Computed values

bilayer of GaSe-type Ga2SSe (S-Ga-Ga-Se from the bottom) on HfS2 in AbC CaaC stacking, bottom-up stacking notation, uppercase anions, strained into a commensurate 1×1 cell / rev-vdW-DF2 (remark: not checked against measurements; sensitive to the choice of valence shells) / energy relative to AbC AbbA stacking 72.02 meV per unit cell / interlayer gap Δz between the interfacial atomic planes 3.609 Å
surface step CCH₂CHCCCHCHC* + O* → CCHCHCCCHCHC* + OH* on the (100) face of iridium / optB88-vdW//rev-vdW-DF2 (remark: the same calculation in rev-vdW-DF2 missed its lab check; a much lower path may exist) / activation energy Ea (reference: reactants adsorbed separately) 1.26 eV